Computed values

MnZnF4 (P2_1/c) by LDA+U (remark: not the ground state) -> calculated bandgap energy 1.95 eV
CsCaSbBr6 (P312), (11-20) surface plane, film thickness 11.0 Å by DFT (PBEsol) -> calculated bandgap energy 2.54 eV
BaAlSnH (P3m1), (11-20) surface plane, film thickness 6.9 Å by HSE06 hybrid DFT -> calculated bandgap energy 0.40 eV
ordered Cs0.5Rb0.5ZnP (P-3m1), (11-20) surface plane, film thickness 6.1 Å by HISS -> calculated bandgap energy 1.91 eV
ZrRhCuIn (F-43m), (110) surface, 11.3 Å film by r2SCAN meta-GGA -> calculated bandgap energy 0.00 eV
ordered Zr0.5Ti0.5Pd (P4/mmm), (110) surface plane, film thickness 6.5 Å by HSEsol -> calculated bandgap energy 0.00 eV
CsMgTlCl6 (P312) by HISS+SOC -> calculated bandgap energy 4.27 eV
ScNiAlN (P4/nmm), (100) surface plane, film thickness 8.3 Å by r2SCAN+rVV10 -> calculated bandgap energy 0.00 eV